Computed values

Cu replacing Be (Cu_{Be}) in trigonal BaBePH in P3m1 (1 in every 9 substituted) was studied in DFT (LDA) (remark: doubtful), where its net spin magnetic moment per cell equals 0.246 μB and its highest spin moment of any atom equals 0.044 μB. Within DFT (r2SCAN), Cu substituting for Ge in thortveitite-type Sc2Ge2O7 in C2/m (16.7% Cu) is found to have a net spin magnetic moment per cell of 1 μB and a highest spin moment of any atom of 0.385 μB. A neutral Cd-site vacancy (V_{Cd}) in tetragonal CdIn2GeN4 in I-42m (32 atoms/cell) was studied in mTASK, where its net spin magnetic moment per cell equals 2 μB and its highest spin moment of any atom equals 0.438 μB. Within Hartree-Fock, a neutral Ga-site vacancy (V_{Ga}) in trigonal GaAl5As2Sb4 in P3m1 (48 atoms/cell) (remark: doubtful) is found to have a net spin magnetic moment per cell of 0.500 μB and a highest spin moment of any atom of 0.173 μB. Within DFT (r2SCAN), a neutral P-site vacancy (V_{P}) (site 3 of 4) in trigonal ordered InP0.5As0.5 in P3m1 (48 atoms/cell) (remark: doubtful: the moment doesn't fit the electron count, so bands are partly filled on this k-mesh) is found to have a net spin magnetic moment per cell of 0.875 μB and a highest spin moment of any atom of 0.075 μB. Se replacing Cl (Se_{Cl}) (site 3 of 3) in orthorhombic ordered ZnCl1.5Br0.5 in Pmm2 (1 in every 12 substituted) was studied in rVV10, where its net spin magnetic moment per cell equals 1 μB and its highest spin moment of any atom equals 0.512 μB. Within r²SCAN+rVV10, a neutral O-site vacancy (V_{O}) (site 1 of 3) in betaII-Li2MnSiO4 (32 atoms/cell) is found to have a net spin magnetic moment per cell of 20 μB and a highest spin moment of any atom of 4.202 μB. Zr replacing W (Zr_{W}) in wolframite-type MgWO4 in P2/c (1 in every 4 substituted) was studied in GAM, where its net spin magnetic moment per cell equals 2 μB and its highest spin moment of any atom equals 0.580 μB.